First-principles data

With phonons alone in r²SCAN, at 300 K, we obtain for Nb3AlC2 (space group P63/mmc) a mean free path of electrons at 300 K in r2SCAN, with any correction for spin-orbit coupling of 6.6 nm and a phonon-limited resistivity at 300 K in r2SCAN, with any correction for spin-orbit coupling of 58.53 μΩ cm. With r²SCAN+rVV10, we obtain for the (001) surface of Rb2Zn3SiP4 (space group Ibam) (remark: may be polar) a surface energy of 1.02 J/m². With HSE06+D3, we obtain for Cs2S3 (space group Cmc21) a calculated least direct gap of 2.51 eV, a density of 3.74 g/cm³ and an energy above competing phases of -45 meV/atom. When it is measured, the density is 3.47 g/cm³. With r²SCAN, we obtain for Ni2ZnAl intermetallic (space group Fm-3m) a shear modulus of 53 GPa and a Young's modulus of 144 GPa. With HSE, we obtain for Sr4Nb2O9 (space group P21/c) a net magnetic moment of 0.00 μB per atom. With r²SCAN+rVV10, we obtain for gallium aluminum phosphide (GaAl3P4) (space group P-43m) a calculated band gap of 1.88 eV. Calculations on La3CoZn intermetallic (space group C2/m) with r²SCAN+rVV10 yield a formation energy of -0.11 eV per atom. With r²SCANh, we obtain for lead titanium oxide (PbTi2O6) (space group Pbcn) a calculated least direct gap of 3.27 eV, a calculated band gap with spin-orbit coupling of 3.19 eV, a density of 6.62 g/cm³ and an energy above competing phases of 13 meV/atom. Calculations on LaTiSbO6 (space group P312) with Boltzmann equation in r²SCAN yield a share of the lattice thermal conductivity that is tunnelling between modes at 300 K by the Boltzmann equation in r2SCAN of 4.90 %, a ratio of the best direction's lattice thermal conductivity to the worst's at 300 K by the Boltzmann equation in r2SCAN of 1.24, a lattice thermal conductivity in its worst direction at 300 K by the Boltzmann equation in r2SCAN of 4.28 W/(m K), a mean width of the phonons, as a share of their frequency, in r2SCAN at 300 K of 2.0 % and a mean lattice thermal conductivity in r2SCAN at 300 K of 4.96 W/(m K). Calculations on Sr2Cu3Ga5 intermetallic (space group Ibam) with r²SCAN, from the optical spectrum yield a plasma energy of the free electrons of 4.63 eV. With derived from AMSET without the carriers' screening of phonons (r²SCAN's bands fitted to HSE06's, with spin-orbit coupling), and from the phonons' Boltzmann equation (r²SCAN), we obtain for SrW2O6 (space group C2/m) a peak figure of merit with electrons at 900 K for the lattice scaled from 300 K of 0.0969. Calculations on the (210) surface of ScAsS (space group Pnma) with r²SCAN yield a surface energy of 0.58 J/m².